ordered Mg2Ge0.5Sn0.5 in R-3m, #166 was studied in PET-OMAD-S (machine-learned potential), where its formation energy equals -0.24 eV/atom.